## cassiterite (SnO<sub>2</sub>), Sn vacancy, N↑ − N↓ equivalent to 2 μB at q = -2 and 1 μB at q = -3
HISS results
remark: one charge is never the lowest (negative U); such values missed their lab check
vertical optical transition energy for electron ionization at q = -3: 2.54 eV
vertical luminescence energy for valence-band hole capture, initial defect charge -3: 1.51 eV

## monoclinic ZrO2 (P21/c), interstitial N, net spin 1 μB at charge +4 and 0 μB at charge +3, in a metastable form at charge +3
r²SCAN results
remark: one charge is never the lowest (negative U); the host also self-traps holes; such energies were too low in their lab check
vertical hole photoionization energy of the defect in charge state +4: 1.78 eV

## monoclinic HfO<sub>2</sub> (P2<sub>1</sub>/c), Ta-N pair (Ta<sub>Hf</sub>–N<sub>O</sub>), O site with Hf coordination number 4 and average bond distance 2.20 Å, supercell moment 1 μB for charge -1, 2 μB for charge -2
DD-r²SCAN results
remark: the pair isn't bound at some charges; such values missed their lab check
vertical optical transition energy for electron ionization at q = -2: 1.45 eV

## rutile TiO2 (P42/mnm), Ni on Ti's site, net spin 0 μB at charge 0 and 1 μB at charge -1
HISS results
remark: the same atoms are lower as another defect; the spin is unsure; a lower electronic state was found; depends on the cell's size; the host also self-traps holes; such values missed their lab check
vertical hole photoionization energy of the defect in charge state 0: 1.79 eV